compound & space group & case & method & remark & result \\
\hline
Ta4AgPd5 & Cmmm, no. 65 & - & GGA-PBEsol & - & lowest Γ-point phonon frequency excluding acoustic modes (imaginary reported as negative) 75.88 cm^-1 \\
Sc3GaO & Pm-3m, no. 221 & - & GGA-PBEsol & - & lowest Γ-point phonon frequency excluding acoustic modes (imaginary reported as negative) 148.4 cm^-1 \\
wurtsalt ZnZrN2 & P3m1 & - & HSEsol & - & computed band gap 3.15 eV \\
TaW2MoP4 & P3m1 & - & GGA-PBEsol & - & bulk modulus B 241 GPa \\
hcp Ru & P63/mmc & - & LDA & - & lowest Γ-point phonon frequency excluding acoustic modes (imaginary reported as negative) 203.8 cm^-1 \\
kotulskite (palladium monotelluride) & - & -2.25% strain along the [0001] axis, no transverse cell relaxation & r²SCAN & - & lowest Γ-point phonon frequency excluding acoustic modes (imaginary reported as negative) 71.92 cm^-1 \\
Ta2NbV3Mn6 & Cmmm, no. 65 & - & r²SCAN & without LO-TO splitting & highest optical phonon frequency at Γ 354 cm^-1 \\
oxygen & Cmme, no. 67 & - & HSE06+D3 & - & lowest Γ-point phonon frequency excluding acoustic modes (imaginary reported as negative) 61.71 cm^-1 \\
Si2Al3 & R-3m, no. 166 & - & LDA & - & V/N 15.0 Å³/atom \\
YAgSn2S4 & P2/m, no. 10 & ε_[001] = +1%, uniaxial & LDA & - & strain-induced change in total energy 0.496 meV/atom; uniaxial stress (tension positive) 0.741 GPa \\
Sc4Si3Ge & Cm, no. 8 & - & GGA-PBEsol & - & formation enthalpy -0.91 eV/atom \\
Sc2S & P6_3/mmc, no. 194 & - & LDA & - & DOS near E_F (about ±0.2 eV) 1.670 states/eV per atom \\
hexagonal CsMgCl3 & P63/mmc & - & GGA-PBEsol & without LO-TO splitting & highest optical phonon frequency at Γ 382 cm^-1 \\
Cd6TeS4Se & Cm, no. 8 & - & r²SCAN & - & V/N 27.4 Å³/atom \\
BaLa2Se3 & P-3m1 & - & GGA-PBEsol & without LO-TO splitting & highest optical phonon frequency at Γ 183 cm^-1 \\
Cs2PtP2 & Cmcm, no. 63 & - & LDA & - & formation enthalpy -0.60 eV/atom \\